Relaxed structures from a DFT study of Mg on In's site next to a vacancy of P in InP (F-43m)

They can include metastable forms and reference structures, such as a clean host or a free molecule. Learned potentials proposed many of the starting structures, and made any amorphous part.

A periodic cell (In127MgP127), relaxed in HSE06:
255
Lattice="-11.8044 11.8044 11.8044 11.8044 -11.8044 11.8044 11.8044 11.8044 -11.8044" pbc="T T T"
In 11.802 8.856 -8.855
P 13.278 7.381 -7.381
P 10.327 10.33 -7.379
In 17.704 5.9 -5.896
In 8.851 8.851 -5.905
In 14.751 8.852 -5.899
In 5.904 11.804 -5.903
P 4.438 7.367 -4.422
P 10.327 7.376 -4.429
P 7.38 10.329 -4.427
P 4.427 13.281 -4.429
In 14.752 5.899 -2.952
In 11.801 8.85 -2.952
In 8.859 11.803 -2.953
In 5.908 14.752 -2.957
In 2.988 5.868 -2.944
In 8.864 5.893 -2.945
In 5.909 8.85 -2.95
In 2.957 11.804 -2.95
P 1.481 1.474 -1.473
P 4.484 4.372 -1.488
P 10.332 4.412 -1.477
P 16.233 4.429 -1.478
P 1.497 7.358 -1.482
P 7.382 7.373 -1.475
P 13.275 7.374 -1.476
P 4.431 10.326 -1.476
P 10.33 10.328 -1.472
P 7.382 13.28 -1.478
P 4.421 16.226 -1.485
P 1.475 19.187 -1.478
In -0.002 0.005 0.002
In 2.968 2.948 -0.003
In 8.864 2.918 -0.001
In 14.744 2.94 -0.027
In 20.654 2.946 -0.003
In 0.008 5.899 -0.003
In 5.906 5.892 -0.003
In 11.801 5.89 0
In 2.954 8.848 -0.003
In 8.852 8.849 0.004
In 14.75 8.851 -0.003
In 0 11.805 -0.003
In 5.907 11.802 -0.002
In 2.947 14.752 0.001
In 5.878 17.683 0.01
Mg 11.961 0.157 0.135
P 1.477 -1.471 1.476
P 19.177 -1.475 1.476
P 7.375 -1.439 1.502
P -1.474 1.481 1.481
P 4.451 1.468 1.463
P 10.323 1.456 1.467
P 16.216 1.472 1.473
P 1.485 4.424 1.472
P 7.383 4.414 1.461
P 13.275 4.413 1.473
P 19.179 4.42 1.471
P 4.429 7.372 1.472
P 10.328 7.373 1.476
P 16.224 7.375 1.471
P 1.477 10.327 1.469
P 7.374 10.326 1.481
P 4.432 13.281 1.47
P 1.476 16.237 1.47
P -1.479 19.179 1.481
In 2.958 0.009 2.942
In 14.742 -0.024 2.943
In 20.654 0 2.949
In 11.78 2.938 2.943
In 17.697 2.944 2.943
In 5.908 2.956 2.949
In 8.849 5.894 2.947
In 14.748 5.893 2.943
In -0.006 8.86 2.948
In 11.804 8.851 2.949
In -2.945 11.799 2.948
In 2.955 11.802 2.944
In 8.855 11.802 2.949
In -0.003 14.76 2.944
In 5.887 -2.954 2.976
In 11.836 -2.915 2.982
In 8.889 0.032 2.982
In 0.001 2.962 2.957
In 2.949 5.907 2.954
In 5.891 8.852 2.959
In 5.902 14.753 2.953
In -2.953 17.696 2.959
In 2.948 17.707 2.953
P 7.381 -4.423 4.436
P 13.283 -4.434 4.438
P 4.423 -1.464 4.435
P 16.232 -1.478 4.431
P 1.482 1.483 4.426
P 7.37 1.479 4.438
P 13.277 1.473 4.421
P 19.18 1.478 4.424
P -1.471 4.446 4.437
P 4.425 4.43 4.426
P 10.326 4.428 4.431
P 16.227 4.423 4.422
P 1.47 7.387 4.426
P 7.371 7.374 4.427
P 13.282 7.377 4.424
P -1.474 10.33 4.43
P 4.408 10.325 4.439
P 10.33 10.328 4.426
P -4.418 13.275 4.426
P 1.486 13.291 4.406
P 7.381 13.279 4.423
P -1.48 16.213 4.439
P 4.43 16.235 4.423
P 10.33 -1.474 4.452
In 11.815 -5.905 5.918
In 14.765 -2.957 5.91
In 8.855 -2.949 5.921
In 0.003 0.002 5.897
In 5.899 0.011 5.918
In 11.813 0.009 5.915
In 14.751 2.947 5.895
In -2.949 2.954 5.894
In 2.944 2.969 5.909
In 8.847 2.961 5.909
In -0.006 5.939 5.923
In 5.886 5.913 5.91
In 11.803 5.905 5.901
In 17.704 5.901 5.889
In -2.971 8.834 5.878
In 2.911 8.866 5.931
In 8.85 8.852 5.9
In -5.866 11.799 5.923
In 0.02 11.825 5.888
In 5.901 11.802 5.897
In -2.939 14.716 5.931
In 2.953 14.758 5.9
In 8.852 14.751 5.906
In -5.892 17.691 5.91
In -0.003 17.706 5.897
P 7.379 -7.378 7.379
P 4.425 -4.424 7.379
P 10.333 -4.431 7.387
P 1.473 -1.473 7.379
P 7.373 -1.471 7.387
P 13.286 -1.478 7.383
P -1.474 1.478 7.373
P 4.415 1.488 7.385
P 10.325 1.482 7.383
P -4.427 4.43 7.371
P 1.463 4.449 7.386
P 7.366 4.438 7.383
P 13.281 4.428 7.375
P -1.482 7.431 7.4
P 4.407 7.395 7.385
P 10.329 7.381 7.378
P -4.374 10.323 7.4
P 1.429 10.346 7.409
P 7.375 10.327 7.375
P -1.459 13.234 7.409
P -7.356 13.268 7.386
P 4.432 13.28 7.367
P -4.41 16.212 7.385
P 1.475 16.237 7.367
In -2.925 5.895 8.824
In 14.752 5.909 8.848
In -5.91 8.88 8.824
In -8.852 11.804 8.85
In 2.943 11.822 8.849
In 0.017 14.748 8.849
In 11.807 -8.858 8.856
In 8.854 -5.906 8.859
In 5.898 -2.95 8.859
In 11.816 -2.958 8.859
In 2.946 0.003 8.856
In 8.846 0.012 8.859
In -0.001 2.953 8.85
In 5.867 2.989 8.86
In 11.804 2.958 8.855
In 8.849 5.91 8.855
In 2.86 5.999 8.866
In 5.892 8.864 8.86
In 11.802 8.86 8.851
In -0.299 9.156 8.934
In -2.648 11.505 8.934
In 8.849 11.802 8.853
In -5.806 14.665 8.866
In 5.898 14.753 8.852
P 10.331 -7.382 10.331
P 7.378 -4.426 10.329
P 4.422 -1.473 10.331
P 10.33 -1.474 10.325
P 1.473 1.482 10.332
P 7.357 1.497 10.322
P 13.28 1.477 10.325
P -1.476 4.43 10.328
P 10.326 4.432 10.328
P 4.371 4.485 10.316
P -4.451 7.354 10.291
P 7.372 7.383 10.329
P 1.329 7.54 10.285
P -7.375 10.329 10.328
P 4.412 10.333 10.328
P 10.327 10.33 10.333
P -4.265 13.134 10.284
P 1.47 13.275 10.308
P 7.373 13.275 10.328
In 5.901 -5.903 11.803
In 8.854 -2.95 11.801
In 0.004 -0.001 11.806
In 5.899 0.008 11.801
In -2.946 2.949 11.803
In 2.948 2.968 11.801
In 8.848 2.955 11.802
In 0.015 5.929 11.761
In 5.892 5.907 11.802
In 11.801 5.908 11.802
In -8.856 8.859 11.803
In 2.918 8.864 11.804
In 8.849 8.852 11.808
In -5.875 11.82 11.761
In 5.889 11.802 11.804
In -3.16 8.645 12.001
P 10.333 -4.428 13.273
P 1.481 -1.474 13.286
P 7.376 -1.471 13.273
P -1.472 1.477 13.281
P 4.423 1.486 13.277
P 10.327 1.478 13.273
P -4.421 4.428 13.281
P 7.372 4.429 13.276
P 1.467 4.452 13.267
P -7.377 7.383 13.281
P -1.44 7.376 13.306
P 4.414 7.384 13.266
P 1.455 10.323 13.271
In 8.855 -5.909 14.743
In 5.895 -2.949 14.742
In 0.008 2.958 14.747
In 2.962 0.002 14.761
In 5.907 2.949 14.758
In -2.955 5.888 14.78
In 2.956 5.908 14.754
In 5.894 8.85 14.752
P 7.367 -4.436 16.205
P 4.445 -1.47 16.241
P 1.483 1.482 16.23
P -1.464 4.424 16.239
P 4.429 4.426 16.23
P 7.373 7.372 16.231
In 2.953 -2.949 17.698
In 0.001 0.003 17.701
In 2.969 2.945 17.714
P 4.429 -4.427 19.176
P 1.478 -1.474 19.177
P -1.474 1.473 19.183
P 1.488 4.415 19.189

A periodic cell (In127MgP127, charge +2), relaxed in DD-r2SCAN (10.3% exact exchange):
255
Lattice="-11.784 11.784 11.784 11.784 -11.784 11.784 11.784 11.784 -11.784" pbc="T T T"
In 11.783 11.782 -11.779
In 11.784 8.835 -8.837
In 8.844 11.784 -8.837
P 7.367 7.362 -7.362
P 13.262 7.368 -7.365
P 10.314 10.312 -7.366
P 7.37 13.252 -7.361
In 8.835 8.847 -5.901
In 5.9 11.78 -5.891
P 13.259 4.422 -4.421
P 4.418 7.363 -4.417
P 10.324 7.378 -4.432
P 7.367 10.308 -4.416
P 4.434 13.24 -4.4
P 7.362 16.194 -4.423
P 4.417 19.147 -4.419
In 8.825 5.936 -2.99
In 14.734 5.897 -2.95
In 17.688 2.95 -2.948
In 5.885 8.843 -2.95
In 11.788 8.851 -2.948
In 2.946 11.78 -2.928
In 8.837 11.789 -2.948
In 5.9 14.732 -2.934
In 2.948 17.679 -2.938
P 13.28 1.506 -1.496
P 19.154 1.475 -1.476
P 4.414 4.417 -1.471
P 10.343 4.442 -1.496
P 16.204 4.422 -1.476
P 1.473 7.361 -1.468
P 7.362 7.366 -1.47
P 13.259 7.367 -1.476
P 4.423 10.309 -1.464
P 10.312 10.317 -1.476
P 1.473 13.256 -1.466
P 7.368 13.255 -1.468
P 4.415 16.198 -1.473
In 8.488 3.271 -0.325
In 2.927 2.947 -0.001
In 14.787 2.933 0.013
In 5.842 5.935 -0.005
In 11.771 5.95 0.013
In 2.934 8.847 -0.002
In 8.825 8.865 -0.011
In 5.89 11.79 0.004
In 2.944 14.73 0.005
In 8.836 14.729 0.005
In -0.001 17.675 0.005
In 5.885 17.668 0.001
In 2.937 20.616 0.001
P 13.28 4.442 1.441
P 13.284 -1.517 1.522
P 19.154 -1.477 1.478
P -1.473 1.471 1.475
P 4.394 1.472 1.474
P 16.24 1.471 1.475
P 1.465 4.42 1.474
P 7.321 4.446 1.522
P 4.399 7.381 1.49
P 10.309 7.403 1.475
P 1.468 10.314 1.476
P 7.361 10.316 1.478
P 4.418 13.259 1.475
P 1.47 16.201 1.474
P 7.361 16.201 1.474
P -1.472 19.149 1.475
P 4.407 19.137 1.467
P 1.47 22.091 1.474
In 14.782 0.01 2.936
In -0.001 2.941 2.948
In -2.941 5.894 2.946
In 8.847 5.945 2.936
In -0.004 8.836 2.941
In 2.947 11.784 2.941
In 8.837 11.79 2.947
In -0.003 14.728 2.94
In 5.889 14.73 2.947
In 2.94 17.671 2.947
In 17.684 -2.947 2.95
In 2.935 -0.013 2.959
In 5.841 2.915 2.981
In 17.702 2.957 2.959
In 2.927 5.892 2.95
In 14.774 5.936 2.959
In 5.891 8.847 2.95
In 11.795 8.865 2.959
Mg 8.537 -0.3 3.246
In 12.109 3.271 3.296
P 7.367 -4.403 4.416
P 4.434 -1.47 4.416
P 10.343 -1.474 4.42
P 16.202 -1.479 4.425
P 1.47 1.472 4.423
P 7.363 1.505 4.421
P -1.476 4.414 4.416
P 4.401 4.43 4.425
P 16.203 4.417 4.421
P 1.464 7.369 4.421
P 7.358 7.365 4.425
P 13.254 7.366 4.421
P -1.478 10.307 4.414
P 4.416 10.313 4.422
P 10.306 10.316 4.423
P 1.476 13.259 4.413
P 7.365 13.261 4.418
P -1.472 16.206 4.413
P 4.422 16.209 4.419
P 13.284 1.424 4.463
P 10.262 4.446 4.463
In 5.897 -5.882 5.887
In 11.782 -5.9 5.899
In 17.669 -5.888 5.887
In 8.867 -2.953 5.899
In 14.723 -2.952 5.898
In 2.955 -2.941 5.887
In 0 -0.001 5.895
In 5.885 0.03 5.899
In 11.752 -0.035 5.943
In -2.941 2.942 5.894
In 2.937 2.945 5.899
In 8.802 2.915 5.943
In 14.773 2.952 5.941
In -5.887 5.896 5.899
In 0.001 5.88 5.883
In 5.886 5.886 5.898
In 11.789 5.935 5.941
In -2.951 8.838 5.884
In 2.949 8.831 5.887
In 8.833 8.847 5.893
In 0.011 11.772 5.865
In 5.9 11.782 5.883
In -2.959 14.741 5.865
In 2.947 14.734 5.879
In 0.004 17.678 5.879
P 7.367 -1.47 7.349
P -1.49 7.346 7.349
P -1.475 13.255 7.328
P 7.364 -7.359 7.362
P 13.257 -7.37 7.369
P 4.42 -4.418 7.364
P 10.316 -4.431 7.377
P 1.478 -1.473 7.362
P 13.268 -1.479 7.382
P -1.472 1.471 7.365
P 4.407 1.479 7.377
P 10.31 1.472 7.389
P 1.467 4.419 7.369
P 7.359 4.43 7.383
P 13.255 4.417 7.37
P 4.417 7.365 7.367
P 10.294 7.381 7.384
P -4.426 10.305 7.366
P 1.47 10.309 7.364
P 7.362 10.313 7.368
P 13.248 10.309 7.361
P 4.431 13.271 7.352
P -4.422 16.201 7.364
In 11.778 -8.839 8.839
In 8.836 -5.897 8.843
In 14.721 -5.889 8.835
In 11.782 -2.952 8.846
In 5.897 -2.941 8.828
In 2.94 -0.001 8.843
In 8.825 -0.013 8.848
In -0.001 2.941 8.839
In 5.885 2.945 8.846
In -2.951 5.874 8.838
In 2.948 5.884 8.835
In -5.898 8.832 8.844
In 0.005 8.789 8.795
In 5.897 8.831 8.834
In 11.785 8.847 8.85
In -2.937 11.794 8.786
In 2.99 11.771 8.794
In 8.843 11.784 8.836
In -5.942 14.736 8.795
In -0.013 14.717 8.78
In 11.785 2.947 8.856
In 8.834 5.892 8.856
P 13.249 -10.312 10.311
P 10.309 -7.367 10.313
P 7.364 -4.416 10.306
P 4.422 -1.473 10.306
P 10.31 -1.477 10.313
P 1.47 1.472 10.313
P 7.361 1.472 10.313
P -1.475 4.412 10.311
P 4.415 4.419 10.316
P 10.309 4.42 10.318
P -4.425 7.348 10.3
P 1.471 7.36 10.313
P 7.362 7.369 10.32
P 13.251 7.361 10.311
P -7.383 10.305 10.3
P -1.522 10.267 10.284
P 4.419 10.309 10.314
P 10.308 10.314 10.316
P -4.463 13.208 10.284
In 0.325 11.434 11.459
In 8.844 -8.84 11.787
In 5.904 -5.89 11.78
In 11.778 -5.893 11.785
In 2.947 -2.933 11.78
In 8.837 -2.948 11.784
In -0.003 0.006 11.786
In 5.889 -0.001 11.784
In 11.779 -0.002 11.785
In 2.944 2.941 11.785
In 8.836 2.941 11.785
In 0.001 5.874 11.783
In 5.9 5.88 11.782
In -2.982 8.787 11.815
In 2.989 8.789 11.779
In 8.843 8.836 11.788
In -5.943 11.749 11.815
In 5.918 11.771 11.773
P 4.431 -4.406 13.243
P -4.421 10.309 13.225
P 7.37 -7.362 13.255
P 10.309 -4.419 13.256
P 1.476 -1.467 13.255
P 7.365 -1.472 13.254
P -1.475 1.474 13.259
P 4.418 1.471 13.256
P 10.309 1.471 13.256
P 1.473 4.412 13.258
P 7.368 4.414 13.259
P -1.474 7.341 13.258
P 4.434 7.346 13.274
In 5.9 -2.937 14.732
In 2.948 0.005 14.73
In 8.837 0 14.724
In -0.005 2.945 14.732
In 5.89 2.942 14.725
In -2.959 5.882 14.743
In 2.946 5.874 14.734
In 8.837 5.894 14.725
In -5.899 8.831 14.7
In -0.032 8.787 14.765
P 7.362 -4.422 16.201
P 4.416 -1.476 16.201
P 1.468 1.471 16.2
P 7.361 1.468 16.198
P -1.474 4.417 16.207
P 4.423 4.411 16.205
P 1.484 7.348 16.209
In 2.949 -2.94 17.683
In -0.004 0.006 17.678
In 5.891 -0.004 17.668
In -2.948 2.946 17.679
In 2.934 2.948 17.667
P -1.475 1.475 19.149
P 4.399 1.456 19.133
In 2.927 -0.004 20.622

A periodic cell (In127MgP127), relaxed in DD-r2SCAN (10.3% exact exchange):
255
Lattice="-11.784 11.784 11.784 11.784 -11.784 11.784 11.784 11.784 -11.784" pbc="T T T"
In 11.78 8.84 -8.84
P 13.254 7.368 -7.368
P 10.308 10.312 -7.366
In 17.673 5.89 -5.886
In 8.834 8.835 -5.894
In 14.725 8.836 -5.889
In 5.893 11.783 -5.893
P 4.429 7.353 -4.414
P 10.308 7.363 -4.421
P 7.366 10.311 -4.419
P 13.253 10.312 -4.418
In 5.897 14.726 -2.951
In 2.983 5.856 -2.939
In 8.848 5.882 -2.939
In 14.726 5.888 -2.947
In 5.898 8.834 -2.944
In 11.78 8.833 -2.946
In 2.951 11.783 -2.945
In 8.843 11.781 -2.948
P 1.477 1.47 -1.47
P 4.477 4.362 -1.485
P 10.313 4.404 -1.474
P 16.204 4.42 -1.475
P 1.494 7.344 -1.479
P 7.368 7.36 -1.472
P 13.251 7.36 -1.473
P 4.423 10.308 -1.473
P 10.311 10.309 -1.468
P 7.369 13.257 -1.475
P 4.414 16.198 -1.482
In -0.003 0.005 0.003
In 2.961 2.943 -0.003
In 8.846 2.913 0
In 14.716 2.933 -0.027
In 20.618 2.94 -0.002
In 0.006 5.888 -0.003
In 5.895 5.882 -0.002
In 11.78 5.878 0
In 17.674 5.89 -0.001
In 2.948 8.832 -0.002
In 8.835 8.833 0.005
In 14.723 8.834 -0.002
In 5.896 11.781 -0.002
In 2.942 14.726 0.001
In 5.869 17.653 0.01
Mg 11.933 0.15 0.129
P 1.473 -1.469 1.474
P 19.143 -1.474 1.474
P 7.363 -1.438 1.497
P -1.473 1.479 1.48
P 4.443 1.465 1.461
P 10.303 1.45 1.462
P 16.187 1.468 1.471
P 1.482 4.415 1.47
P 7.369 4.406 1.459
P 13.251 4.403 1.471
P 19.145 4.412 1.469
P 4.42 7.359 1.47
P 10.31 7.36 1.474
P 16.195 7.361 1.469
P 1.473 10.309 1.467
P 7.359 10.307 1.479
P 4.424 13.257 1.468
P 1.472 16.208 1.468
P -1.478 19.144 1.479
In 2.952 0.008 2.938
In 14.714 -0.025 2.936
In 20.618 0 2.945
In 11.758 2.931 2.936
In 17.665 2.937 2.938
In 5.896 2.951 2.945
In 2.942 5.897 2.949
In 8.833 5.883 2.943
In 14.721 5.881 2.938
In -0.007 8.844 2.944
In 11.783 8.834 2.945
In -2.94 11.777 2.944
In 2.949 11.781 2.939
In 8.839 11.781 2.944
In -0.004 14.734 2.939
In 5.891 14.727 2.948
In 2.942 17.676 2.948
In 5.877 -2.95 2.97
In 11.815 -2.912 2.977
In 8.872 0.032 2.977
In 0 2.958 2.953
In 5.878 8.836 2.956
In -2.949 17.663 2.956
P 7.368 -4.415 4.428
P 13.259 -4.428 4.431
P 4.415 -1.462 4.427
P 10.311 -1.473 4.444
P 16.202 -1.476 4.423
P 1.478 1.48 4.419
P 7.355 1.476 4.431
P 13.253 1.469 4.413
P 19.146 1.475 4.417
P -1.469 4.439 4.432
P 4.416 4.422 4.419
P 10.307 4.419 4.423
P 16.198 4.415 4.415
P 1.467 7.374 4.419
P 7.358 7.36 4.419
P 13.258 7.363 4.417
P -1.473 10.312 4.423
P 4.398 10.306 4.433
P 10.311 10.309 4.418
P -4.411 13.251 4.419
P 1.483 13.267 4.399
P 7.367 13.255 4.416
P -1.479 16.182 4.433
P 4.422 16.207 4.416
In 11.794 -5.896 5.908
In 14.738 -2.953 5.9
In 8.839 -2.944 5.912
In 0.002 0.001 5.887
In 5.887 0.01 5.908
In 11.791 0.008 5.904
In -2.945 2.948 5.884
In 14.724 2.941 5.885
In 2.938 2.963 5.9
In 8.83 2.955 5.9
In -0.007 5.93 5.916
In 5.875 5.902 5.901
In 11.782 5.893 5.891
In 17.673 5.89 5.879
In -2.967 8.818 5.869
In 8.834 8.835 5.89
In 2.903 8.85 5.924
In -5.854 11.778 5.916
In 0.019 11.804 5.879
In 5.89 11.781 5.887
In -2.934 14.688 5.924
In 2.947 14.731 5.889
In 8.836 14.725 5.895
In -5.883 17.659 5.901
In -0.004 17.675 5.887
P 7.366 -7.367 7.366
P 4.417 -4.418 7.366
P 10.314 -4.424 7.374
P 7.359 -1.469 7.374
P 13.262 -1.477 7.37
P -1.473 1.474 7.361
P 4.406 1.485 7.373
P 10.307 1.479 7.37
P 16.203 1.474 7.363
P -4.42 4.422 7.359
P 1.459 4.44 7.374
P 7.352 4.43 7.37
P 13.257 4.419 7.363
P -1.479 7.421 7.391
P 4.399 7.381 7.373
P 10.31 7.367 7.365
P -4.363 10.306 7.391
P 1.423 10.325 7.4
P 7.362 10.308 7.363
P -7.344 13.244 7.374
P -1.459 13.207 7.4
P 4.424 13.256 7.354
P 10.312 13.254 7.366
P -4.403 16.183 7.373
P 1.472 16.208 7.354
In 11.785 -8.844 8.842
In 8.837 -5.897 8.844
In 11.795 -2.954 8.844
In 5.887 -2.946 8.844
In 2.94 0.002 8.842
In 8.83 0.012 8.844
In -0.002 2.946 8.836
In 5.855 2.984 8.845
In 11.782 2.952 8.839
In -2.92 5.884 8.809
In 8.833 5.899 8.84
In 14.726 5.898 8.833
In 5.881 8.848 8.845
In 11.781 8.844 8.836
In -5.901 8.865 8.809
In 2.937 11.801 8.832
In 8.833 11.781 8.838
In 0.016 14.722 8.832
In 5.887 14.726 8.837
In 2.853 5.99 8.851
In -0.306 9.146 8.929
In -2.639 11.478 8.929
In -5.795 14.638 8.851
P 10.312 -7.37 10.313
P 7.364 -4.42 10.312
P 4.413 -1.471 10.313
P 10.311 -1.472 10.307
P 1.47 1.478 10.315
P 7.343 1.494 10.305
P 13.257 1.474 10.308
P -1.474 4.422 10.311
P 10.307 4.423 10.311
P 4.361 4.478 10.299
P -4.442 7.343 10.273
P 7.359 7.369 10.312
P 13.256 7.369 10.309
P 1.325 7.527 10.267
P -7.363 10.311 10.311
P 4.403 10.314 10.31
P 10.309 10.312 10.316
P -4.257 13.109 10.267
P 1.465 13.25 10.29
P 7.359 13.251 10.311
In 0.015 5.918 11.742
In -5.866 11.8 11.742
In 8.838 -2.945 11.781
In 0.004 -0.002 11.787
In 5.888 0.007 11.781
In 11.784 0 11.782
In -2.942 2.943 11.783
In 8.832 2.948 11.782
In 2.942 2.962 11.781
In 5.881 5.895 11.782
In 11.78 5.897 11.782
In -8.842 8.843 11.783
In 2.912 8.847 11.784
In 8.833 8.836 11.789
In 5.878 11.78 11.784
In -3.149 8.636 11.974
P 1.464 4.443 13.245
P 4.406 7.369 13.243
P 1.45 10.304 13.246
P 10.314 -4.421 13.25
P 1.478 -1.472 13.264
P 7.363 -1.47 13.25
P -1.47 1.474 13.258
P 4.415 1.482 13.254
P 10.308 1.474 13.251
P -4.414 4.42 13.258
P 7.358 4.42 13.254
P -7.364 7.37 13.258
P -1.438 7.364 13.281
In 8.839 -5.899 14.718
In 5.884 -2.944 14.718
In 2.957 0.001 14.737
In 5.896 2.943 14.733
In 0.007 2.952 14.722
In 2.95 5.897 14.729
In 5.882 8.833 14.727
In -2.951 5.878 14.754
P 7.354 -4.429 16.178
P 4.439 -1.468 16.216
P 1.479 1.479 16.203
P -1.463 4.416 16.211
P 4.421 4.417 16.203
P 7.36 7.358 16.203
In 2.947 -2.944 17.668
In 0 0.002 17.671
In 2.963 2.938 17.684
P 4.421 -4.42 19.143
P 1.474 -1.472 19.145
P 1.484 4.406 19.157
In 2.946 -0.001 20.62
